At the PBE level, Cu2SeS4 (C2) shows a volume per atom of 31.0 A^3/atom.

According to r2SCAN, strontium disulfide (I4/mcm) has a mass per unit volume of 3.49 g/cm^3, an energy relative to competing phases of 22 meV atom⁻¹ and an E_coh of 4.19 eV atom⁻¹.